Simulation summary

## Al2 Br8 In1 Tl1 [R-3]
HSE06 results
computed least direct gap: 4.45 eV
computed band gap with spin-orbit coupling: 4.00 eV
computed least direct gap with spin-orbit coupling: 4.00 eV

## K1 Na3 Np2 S6 [C2/m]
r²SCAN results
volume: 24.4 Å³ per atom

## YScAu [P-62m]
r²SCAN results
interband ε2 (0.5 eV): 46
interband ε2 (0.75 eV): 41
interband ε2 (1 eV): 37
interband ε2 (1.25 eV): 33
interband ε2 (1.5 eV): 22
interband ε2 (2 eV): 13

## Ga2 Pt1 Rh1 Ti2 [P-6m2]
r²SCAN results
states at Fermi level with spin-orbit coupling: 0.62 per eV per atom